DFT results

beta-silicon nitride, C dopant on a Si site, charge state -2 by r2SCAN -> Bader partial charge q on one nitrogen atom lying 2.9 Å from the defect center -2.31 e, Bader partial charge q on one silicon atom lying 2.9 Å from the defect center 3.07 e, ⟨q_Bader⟩ over 2 Si atoms at 3.1 Å from the defect centre 3.06 e, Bader partial charge q on one silicon atom lying 3.4 Å from the defect center 3.08 e, Bader partial charge q on one nitrogen atom lying 3.4 Å from the defect center -2.31 e, Bader partial charge q on one silicon atom lying 3.7 Å from the defect center 3.08 e